Calculated properties

bare Rh(111) surface, C atom (bonded to O and Co, and to Rh of the surface; one of 4 alike) of intact adsorbed dicobalt hexacarbonyl tert-butylacetylene, coverage 1.01 per nm² by RPBE ΔSCF on r2SCAN+rVV10 geometries (remark: not checked against measurements; partly dissociated, with a bond stretched by over 18%; at best metastable, as a reacted form is lower) => core-level C 1s binding-energy shift (relative to C bonded to O and Co in gaseous CCTBA, a mean over 6 such atoms, after adding the adsorbate-free surface's work function) -2.57 eV
amorphous Ga-Zn oxide (Ga:Zn = 1:1), Ga atom (neighbours O at 1.84, 1.90 and 1.90 Å; H at 1.59 Å; nearest metal Ga at 2.95 Å; 1.59 Å from the defect) at an O vacancy holding one H (charge +1; as H on metal; the missing O was bonded to 1 Ga and 3 Zn; nearest metals Ga at 1.9 Å, Zn at 2.1 Å, Zn at 2.7 Å, Ga at 2.8 Å and Zn at 3.1 Å) by LAK ΔSCF on r2SCAN geometries (remark: not checked against measurements; a learned potential made the glass; without the cell's charged background, about 0.2 eV higher per unit of positive charge) => Ga 2p binding energy relative to the average for gallium in the defect-free film 0.56 eV
wurtzite ZnO(10-10) face after fluorination to 11.9 F atoms per nm², B atom (in BCl2; bonded to 2 Cl, and to O of the surface) of reacted BCl3 (split into BCl2 (on O) and Cl (on Zn)), coverage 0.75 per nm² by PBEsol ΔSCF on r2SCAN+rVV10 geometries (remark: not checked against measurements; the surface is metastable, as it has a lower form; other products may be lower) => XPS chemical shift of B 1s vs. B bonded to 3 Cl in BCl3(g) -0.65 eV
restructured clean β-Si3N4(0001) after a surface chlorine uptake of 12.0 atoms nm⁻², reaction Cl(g) → Cl(surface), 1.50 nm² cell by r2SCAN+rVV10 (remark: not checked against measurements; a rebuilt layer, which a real surface needn't reach; its edge-sharing tetrahedra may be unusually reactive) => cumulative average reaction energy up to this coverage, starting from zero -2.88 eV
clean silicon (111) surface with its 2×2 adatom–rest-atom reconstruction, C atom (bonded to 3 H and C) of intact adsorbed acetic acid, coverage 0.65 per nm² by r2SCAN ΔSCF on r2SCAN+rVV10 geometries (remark: the real surface's full reconstruction is left out; at best metastable, as a reacted form is lower; a bond of the surface opens) => BE(C 1s) relative to E_vac of the surface prior to adsorption (single-line experimental calibration) 289.66 eV
one Cs atom on unsupported monolayer 1H-MoS2 with a 21.8° tilt boundary of pentagon-heptagon pairs, S-S bonded, where it lands by r2SCAN+rVV10 (remark: this method missed its lab check) => vertical distance from the sheet midplane 4.26 Å
wurtzite AlN (space group P63mc), Be on Al's site next to C on N's site, charge +4, C1 symmetry, local vibrational mode: the highest of 3, mainly a stretch of N-C by r2SCAN => harmonic frequency 1190 cm-1, ω_harm (72-site cell, 1 k-point) 1178 cm-1, harmonic vibrational wavenumber after ¹²C → ¹³C isotopic substitution of the defect's C 1165 cm-1, harmonic LVM frequency for ¹⁵N instead of ¹⁴N at one nitrogen located 1.37 Å from the defect carbon 1176 cm-1
amorphous Si2N2O whose surface holds 1.7 NH2, 3.4 OH and 3.4 NH per nm², following adsorption of 3.4 HF per nm², 1.18 nm² cell by HSE06//r2SCAN+rVV10 (remark: a rebuilt layer, which a real surface needn't reach; one patch of a glass that a learned potential made; the starting surface has a lower form) => energy of the highest occupied electronic state in the slab's upper half, with the vacuum level at zero -6.37 eV, conduction band edge of the slab's upper half on the absolute (vacuum) scale -0.77 eV
polar orthorhombic (Pca21) Hf0.5Zr0.5O2 with Al on 3.12% of the cation sites and H on 1.56% of the anion sites, stress-free, one quasi-random Zr16Hf15AlO63H cell, uniform polarization reversal through the tetragonal structure by PBEsol (remark: not checked against measurements) => energy barrier for polarization reversal 51.2 meV per formula unit, ΔE between final and initial polarization states, E_final − E_initial, with dopants kept on their original sites 14.0 meV per formula unit, Ps along c (ΔP/2) 52.4 μC/cm²
O vacancy near the interface of Hf0.5Zr0.5O2 on SiO2 on Si(001), 1.0 Å into the amorphous SiO2 from interface 4, the lower (001) face of Si against SiO2, at a site bonded to 2 Si by HISS (remark: one site in one model; shallow levels aren't counted) => stable charge state throughout the Si band gap 0.00 e
o-hafnium oxide (space group Pca21), La incorporated on the Hf sublattice neighboring an O vacancy, in its lowest form at each charge by DD-r2SCAN (remark: not checked against measurements) => relaxation volume in charge state -1 with the Fermi level at the valence band maximum 10.0 Å^3, relaxation volume ΔV_rel of the -1 charge state, Fermi energy at the conduction band edge 8.2 Å^3, rate of change of the formation energy with equibiaxial tensile strain in (001), charge -1, Fermi level at the top of the valence band -200 meV/%, formation energy change per unit tensile strain under [100] uniaxial stress, q = -1, EF at the valence band maximum -37 meV/%
substitutional Sc on the Al sublattice at the Al3Sc(111)/N-terminated wurtzite AlN(000-1) coincidence interface, one antisite atom per 1.16 nm², matched at 4:13 surface cells, rotated by 13.9°, AlN strained by 3.2% and 3.2% by r2SCAN (remark: not checked against measurements; an idealized interface, with no sites tried inside the AlN; the conductor would break within itself first; the fracture surfaces are metastable; includes a transfer of charge that parted faces wouldn't have) => free-surface segregation energy from a substitutional site in bulk Al3Sc (negative if bound) (antisite atom on the AlN fracture surface) -5.80 eV
Si at the Σ13 (510)[001] symmetric tilt grain boundary in bcc W, interstitial, 3.91 solute atoms per nm² by PBEsol + SOC + Landauer transport (remark: the same calculation in r2SCAN missed its lab check on pure metals' clean boundaries; may not be converged) => ΔRA relative to the clean boundary 0.584 fΩ m², RA product 1.53 fΩ m², electron reflection coefficient R (mean) 55.4 %, conductance per area from the Landauer formula 0.3630 ×10¹⁵ S/m²
amorphous In-Ga-Zn oxide (In:Ga:Zn = 4:1:1), In atom (with a share of the trapped electrons; neighbours O at 2.12, 2.19, 2.24 and 2.30 Å; nearest metal Zn at 2.99 Å; 5.56 Å from the defect) at interstitial H (charge -1; as a hydroxyl; nearest metals In at 2.4 Å, Ga at 2.5 Å, In at 2.5 Å, In at 2.6 Å and Zn at 2.7 Å) by LAK ΔSCF on r2SCAN geometries (remark: not checked against measurements; a learned potential made the glass; it may ionize in a larger cell; metals trap two of the electrons, and in HSE06 such forms are almost never as stable as charge +1; includes a lasting rearrangement of the glass; without the cell's charged background, about 0.2 eV higher per unit of positive charge) => In 3d binding energy relative to the average for indium in the defect-free film -0.76 eV
amorphous In-Ga-Zn oxide (In:Ga:Zn = 1:3:2), Zn atom (bonded to 4 O at 1.97 to 2.19 Å), defect-free, quenched sample 8 by r2SCAN (remark: such values missed their lab check; a learned potential made the glass) => nuclear quadrupole coupling constant C_Q of ⁶⁷Zn 24.8 MHz, EFG asymmetry parameter η 0.50
a Ga vacancy with added 2 H near the interface of Al2SiO5 on GaN(0001), 3.5 Å into the GaN from interface 1, the Ga face, (0001), of GaN against Al2SiO5 by HSE06 (remark: one site in one model; this method missed its lab check) => isotropic HFCC (14N) of the atom with the largest spin population, charge state +3 19.7 MHz